Computed values

tetragonal Ag₂PdO₄ (silver palladium oxide) [P4₂/mmc], NM calculation / DFT (PBE) / G 24 GPa / Young's modulus 69 GPa
KCdBi2 [I4/mmm] / r2SCAN meta-GGA / G 11 GPa / Young's modulus 28 GPa